DFT results

Crystal; Space group; Functional; Elastic constant C44 [GPa]; Poisson's ratio (Hill average); Longitudinal speed of sound in a polycrystal [km/s]; Transverse speed of sound in a polycrystal [km/s]; Elastic Debye temperature [K]
CdS₂Te₂Zn₃; R3m; PET-OMat-S (machine-learned potential); 15.99; 0.316; 3.824; 1.985; 222.8